Computed values

DD-PBE0 on HSE06 geometries predicts that N on O's site next to Ti on Hf's site in HfO2 in Pca21 (charge 0, spin 1/2, on the O site with 3 Hf at a mean 2.10 Å, about C1 symmetry, nucleus: Hf with 6 O at 2.03 to 2.24 Å and 1 N at 2.26 Å, 2.26 Å from the atom with the most spin) (remark: hardly checked against measurements for such a metal; this charge is never the stable one; the electron may be partly the host's own; the isotropic part lacks core polarization) has an isotropic ¹⁷⁷Hf hyperfine coupling a of -15.8 MHz and an axial ¹⁷⁷Hf hyperfine coupling b (A∥ = a + 2b) of -0.34 MHz.